Calculated properties

beta-lithium phosphate, H at an interstitial site by r2SCAN with HSE06 band edges => emission width at 300 K (hole capture at charge -1) 1.00 eV
Cu3Ga3SiSe8 (P-4), Sm on Cu's site, site 1a at 0 0 0 by r2SCAN with HSE06 band edges (remark: further charges may be stable) => emission width at 300 K (hole capture at charge 0) 0.40 eV
anhydrite II (calcium sulfate), N-on-O substitution, at (x, y, z) = (0.17, 0.51, 0.25), Wyckoff 8g by r2SCAN with HSE06 band edges (remark: further charges may be stable) => emission width at 300 K (electron capture at charge 0) 0.90 eV
monoclinic CaAlTaO5 (C2/c), Li-on-Ca substitution by r2SCAN with HSE06 band edges => emission width at 300 K (electron capture at charge 0) 0.79 eV
M-yttrium tantalate (C2/c), N-on-O substitution, Wyckoff position 8f (0.24, 0.47, 0.21) by r2SCAN with HSE06 band edges => emission width at 300 K (electron capture at charge 0) 0.68 eV
orthorhombic Ga5P3Se3 (Pmm2), P antisite on the Ga site, 1a site at (0, 0, 0) by r2SCAN with HSE06 band edges (remark: further charges may be stable) => emission width at 300 K (hole capture at charge -1) 0.33 eV
CaHfTi2O7 (P-1), Al on Ti's site, site 2i at 0.37 0.13 0.75 by r2SCAN with HSE06 band edges => emission width at 300 K (electron capture at charge 0) 0.68 eV
α-PbO2-type GeO2 (Pbcn), Ge vacancy by r2SCAN with HSE06 band edges (remark: further charges may be stable) => emission width at 300 K (hole capture at charge -2) 0.48 eV